DFT results

[r2SCAN] Mn3VTe8, Ga atom occupying a Mn lattice site in a sheet, 1 in 9 (remark: doubtful): net spin moment of the cell = 27.83 μB
[PBEsol+D3(BJ)] CaSbO4 (space group P-1, No. 2), Cl atom occupying an O lattice site (site 2 of 4), 1 in 16: net spin moment of the cell = 1 μB, largest spin moment on one atom = 0.229 μB
[optB86b-vdW] Ir2Rh (space group Immm), (001) surface, 4.0 Å film (remark: doubtful: it includes the strain energy of another functional's geometry): surface energy = 3.4 J/m2
[PBEsol] Pt2MoGe3 (space group Pmc21, No. 26), (110)-oriented surface, 10.1 Å film: work function = 4.7 eV
[HSE06] perovskite potassium metatantalate: bulk modulus = 214 GPa [experiment: bulk modulus 230 GPa]
[r²SCAN+D3(BJ)] Na2H4BO4Cl (space group P4/nmm), Se substituting for Cl, 1 in 4: net spin moment of the cell = 1 μB, largest spin moment on one atom = 0.476 μB
[r2SCAN] Zr3Hf2YN6 (space group C2/m, No. 12), (100)-oriented surface, 6.9 Å film: mean distance to the nearest neighbour = 2.225 Å, distance between the film's outermost nuclei = 4.824 Å, shortest distance between two atoms = 2.132 Å
[PBEsol] Cr3N (space group P6322, No. 182), (11-20)-oriented surface, 4.6 Å film (remark: doubtful: this method may have relaxed the cell to another structure than the given one): work function = 3.9 eV
[optPBE-vdW] cadmium germanium diphosphide chalcopyrite, As atom occupying a Ge lattice site, 1 in 8: substitution energy = 1.3 eV
[r2SCAN] Y8CGe3Te4 (space group R-3m), neutral Te vacancy (site 2 of 2), 32-atom cell, from the pure elements: formation energy = 3.9 eV
[r2SCAN] MnV3Zr2 (space group R-3m, No. 166), Hf atom occupying a Zr lattice site, 1 in 8: lattice constant a = 5.293 Å, lattice constant c = 11.72 Å, mean distance from the doped site to its 16 nearest neighbours = 3.031 Å, change in volume per atom = -0.269 %
[BEEF-vdW] AlPdPt2 (space group P4/mbm, No. 127), Ir atom occupying a Pt lattice site, 1 in 16: density of states within about 0.4 eV of the Fermi level = 0.548 states/eV per atom
[LDA (VWN)] Sn2Rh6Ti3Ge (space group Immm, No. 71): density of states within about 0.4 eV of the Fermi level = 0.561 states/eV per atom
[r2SCAN] ordered LaTe0.75S0.25 (space group R-3m, No. 166), (11-20)-oriented surface, 10.9 Å film: work function = 2.6 eV
[PBEsol] SnIn2Ag2 (space group P4/mbm, No. 127), (101)-oriented surface, 9.1 Å film: work function = 4.1 eV
[r²SCAN+rVV10] alpha-titanium, Pd substitutional, 1 in 36: substitution energy = -0.7 eV
[PET-MAD-S 1.6 (machine-learned potential)] scandium sesquitelluride (space group Immm, No. 71), neutral Sc vacancy, 45-atom cell, Te-rich: formation energy = 1.0 eV
[PBEsol] Re8W4TiTa (space group Amm2, No. 38): formation energy = 0.0 eV/atom
[r2SCAN] AuFe2Hf5 (space group I4/mcm, No. 140), neutral Hf vacancy (14-fold site), 32-atom cell: density of states within about 0.4 eV of the Fermi level = 0.798 states/eV per atom
[LDA] ordered In0.25Ga0.5Al0.25As (space group Pm, No. 6), neutral As vacancy (next to 2 Al, 1 Ga and 1 In), 32-atom cell, from the pure elements (remark: doubtful: it includes the strain energy of another functional's geometry): formation energy = 3.1 eV
[PBEsol] PuPb2 (space group I41/amd), neutral Pb interstitial, 24-atom cell, Pb-rich (remark: doubtful: the cell, or its vacuum, may be too small for this result): formation energy = 2.1 eV
[LDA] NbNi4P2 (space group P42/mnm): density of states within about 0.4 eV of the Fermi level = 0.684 states/eV per atom
[PBEsol] Cr3Ti5N8 (space group P4mm, No. 99), C atom occupying a N lattice site (site 7 of 8), 12.5% C: lattice constant a = 2.941 Å, lattice constant c = 16.57 Å, mean distance from the doped site to its 6 nearest neighbours = 2.056 Å, change in volume per atom = -0.429 %
[HSE06] Ta2Nb5 (space group I4/mmm), (110) surface, 11.6 Å film: density of states within about 0.2 eV of the Fermi level = 1.093 states/eV per atom